Simulation summary

Task: estimate the DFT (r2SCAN) result for Pd₃S₄ (No. 227).
Answer: a 10.04 Å

Task: estimate the DFT (r2SCAN) result for a neutral Nb interstitial in BaNb5O8 (P4/m) (28-atom cell).
Answer: maximum atomic displacement in the host lattice 0.417 Å

Task: estimate the DFT (r2SCAN) result for Ir substituting for Ru in RuCo2NiAl4 (C2) (1 in 4).
Answer: maximum site-projected spin moment 0.873 μB

Q: What does DFT (PBEsol) give for a P_{As} center in Ni₉Hf₂As (No. 123) (1/4 substitution)?
A: The average DOS within approximately ±0.4 eV of the Fermi level is 0.438 states/eV per atom.

Task: estimate the hybrid DFT (HSE06) result for O substituting for N in Al2NP (Pmc21) (1 in 16).
Answer: ΔE_sub -0.93 eV

Task: estimate the r2SCAN+D3(BJ) result for a Cl_{Se} center in ordered Sb₂SSe₀.₅Te₁.₅ (No. 1) (1/4 substitution) (remark: doubtful).
Answer: ΔE_sub -0.54 eV

Task: estimate the DFT (PBEsol) result for a (100) slab of Zr₇Sc (No. 71) (d_slab = 7.8 Å).
Answer: average DOS within approximately ±0.2 eV of the Fermi level 1.392 states/eV per atom

Q: What does DFT (LDA) give for a (100) slab of AlB₂PAs₂ (No. 44) (d_slab = 7.0 Å) (remark: doubtful: it includes the strain energy of another functional's geometry)?
A: The surface energy σ is 1.25 J/m^2.

Q: What does optB88-vdW give for a (101) slab of hafnium diantimonide (HfSb₂) (No. 140) (d_slab = 4.5 Å)?
A: The electron work function is 4.55 eV.

Q: What does DFT (r2SCAN) give for FeMgF₄ (No. 15)?
A: The magnetic moment per atom is 0.67 μ_B/atom.

Q: What does SOGGA11 give for a S_{C} center in Zr₄CN₃ (No. 123) (1/4 substitution)?
A: The ΔE_sub is 0.79 eV.

Q: What does DFT (r2SCAN) give for dimagnesium silicide (Mg₂Si) (No. 129)?
A: The average DOS within approximately ±0.2 eV of the Fermi level is 0.255 states/eV per atom.